[PBEsol] Si: the Si(001) surface with 1 B, 1 P and 3 H added, and 1 Si removed, structure 4053dd: ΔE vs. initial structure = -1.40 eV